DFT results

1. Cs2Se (cesium selenide) (space group Fdd2, No. 43): HSE06 hybrid DFT computed bandgap 2.8 eV
2. MgGa (space group Pmma, No. 51): r2SCAN meta-GGA computed bandgap 0.0 eV
3. CaLa3ON3 (space group R3m): an optimally tuned hybrid with spin-orbit coupling computed bandgap 1.9 eV
4. RbYbBr3 (space group Pnma, No. 62): HSE06 hybrid DFT computed bandgap 3.0 eV